Computed values

Within r2SCAN, Cs3Mo3Se4 (cesium molybdenum selenide) [P63/m] is found to have a magnetic moment of 0.0 μB/atom. Li2MoS4 (lithium molybdenum sulfide) [I-42m] was studied in r²SCAN+rVV10, where its ρ_calc equals 2.37 g/cm³, its energy relative to competing phases equals 161 meV per atom and its crystal binding energy relative to isolated atoms equals 3.99 eV per atom. Within r²SCAN+rVV10, MnRh2TeSe3 [R-3m] is found to have a cell volume per atom of 22 Å³/atom. the Fe-Ni-Pt compound FeNiPt2 [P4/mmm] (transition: Curie) was studied in r²SCAN linear response, where its paramagnetic Curie temperature θp from linear-response theory equals 430 K. NaLaAs2 (sodium lanthanum arsenide) [P21/m] was studied in HSE06, where its calculated band gap equals 0.0 eV. SiP [P63/mmc] was studied in r²SCAN+rVV10, where its bulk modulus equals 42 GPa. Within HSE06, CaZnAs2 (calcium zinc arsenide) [Imm2] is found to have a calculated Eg (direct) of 0.64 eV. NaBrF2 [I-42d] was studied in r2SCAN, where its enthalpy of formation equals -1.8 eV per atom. Within r²SCAN+D4, the Zr-Rh-Bi compound ZrRhBi [F-43m] is found to have a ρ_calc of 10.26 g/cm³ and an energy relative to competing phases of -231 meV per atom. Sr2Ta3O9 (strontium tantalum oxide) [P4/mbm] was studied in r2SCAN, where its magnetic moment equals 0.0 μB/atom. Within r²SCAN+U, CuFeInO4 (copper iron indium oxide) [Cm] is found to have a cell volume per atom of 12 Å³/atom. Within r²SCAN+rVV10, Na3Au3Sb2 [R-3m] is found to have a ρ_calc of 7.65 g/cm³, a crystal binding energy relative to isolated atoms of 2.94 eV per atom and a N(EF) of 0.02 per eV per atom. Within PBEsol+DMFT at 600 K with a fixed double counting, paramagnetic, CuNi3Sn2S8 (copper nickel tin sulfide) [Imm2] is found to have a paramagnetic DMFT band gap of 0.0 eV, a DMFT mass enhancement of 1.7, a DMFT-calculated electronic heat capacity coefficient per f.u. of 29.5 mJ/(mol K²), a largest DMFT instantaneous local moment m_inst along the spin quantisation axis of 1.17 μB and a largest long-time local moment (z component, paramagnetic DMFT) of 0.5 μB. Within r²SCAN+rVV10, Cs2(ClO4)2·H2O [P1] is found to have a cell volume per atom of 16 Å³/atom. Within r²SCAN+U, FeO(OH) [P21/c] is found to have a maximal altermagnetic spin-splitting energy of 0.29 eV, an average AM spin splitting of 0.066 eV and a stabilization energy of the best altermagnetic state over the best non-altermagnetic state of 17.1 meV per magnetic atom. Within r2SCAN, the Ni-Pt-Zn compound Ni3Pt5Zn2 [Cmmm] is found to have a cell volume per atom of 14 Å³/atom. Within r2SCAN, Mn2Rh2B (manganese rhodium boride) [P4/mmm] is found to have a cell volume per atom of 13 Å³/atom. tetragonal perovskite RbCaF3 was studied in r²SCAN0, where its calculated band gap equals 10.1 eV. In the lab, RbCaF3 (Pm-3m) shows a band gap of 10.9 eV. Sr2V3O9 (strontium vanadium oxide) [P21] was studied in r²SCAN+rVV10, where its enthalpy of formation equals -3.0 eV per atom. SrZnSbH [P3m1] was studied in HSE06, where its magnetic moment equals 0.0 μB/atom. SbSICl8 [C2/m] was studied in r²SCAN+D4, where its magnetic moment equals 0.0 μB/atom. Within r2SCAN, NbBeSi (niobium beryllium silicide) [Pnma] is found to have a cell volume per atom of 13 Å³/atom. SrFe2O4 (strontium iron oxide) [Ama2] (transition: Néel) was studied in r²SCAN fit to orders, where its paramagnetic Curie temperature θp by total-energy mapping of magnetic orders equals -1921 K, its magnon bandwidth from energy mapping equals 187 meV and its spin-wave velocity vsw from exchange constants fitted to different magnetic orders equals 54.5 km s⁻¹. ThSe3 (thorium selenide) [P21/m] was studied in r²SCAN+rVV10, where its magnetic moment equals 0.0 μB/atom. Li3SbS4 [P-43n] was studied in r2SCAN, where its calculated Eg (direct) equals 2.26 eV. NaLi2Fe3O6 (sodium lithium iron oxide) [C2/m] was studied in r2SCAN, where its enthalpy of formation equals -1.8 eV per atom. Within r²SCAN+rVV10, γ-In2Se3 [P61] is found to have an enthalpy of formation of -0.7 eV per atom. Experiment gives In2Se3 (α) a formation enthalpy of -344 kJ/mol (298.15 K, combustion calorimetry). Y4Cu3Ga2Ge3 (yttrium copper gallium germanide) [P-6m2] was studied in PBE, where its cell volume per atom equals 20 Å³/atom. CaSm2BeO5 (calcium samarium beryllium oxide) [P212121] was studied in HSE06, where its cell volume per atom equals 12 Å³/atom. Sr3Ir4Zn8 [I4/mmm] was studied in r²SCAN+rVV10, where its magnetic moment equals 0.0 μB/atom. TlMnS2 (thallium manganese sulfide) [C2/m] was studied in r2SCAN, where its magnetic moment equals 0.0 μB/atom. Y7FeGe (yttrium iron germanide) [Immm] was studied in PBE, where its largest atomic magnetic moment equals 1.31 μB, its saturation magnetization equals 0.04 T, its Fermi-level spin polarization magnitude equals 6 % and its ferromagnetic stabilization energy relative to the lowest competing magnetic order equals 1 meV per magnetic atom.